Compound; Case; Method; Mean Hg-Se bond length [Å]; min. intermol. H-H dist. [Å]; min. intermol. C-C dist. [Å]; Closest approach of selenium and hydrogen atoms in different molecules [Å]
solid Hg(C12H28NP2Se2)2 (C12H28NP2Se2 has SMILES CC(C)P(=[Se])(N=P([Se-])(C(C)C)C(C)C)C(C)C); molecular crystal, SG P-1, 2 f.u./primitive cell; rev-vdW-DF2; 2.694; 2.14; 3.30; 2.83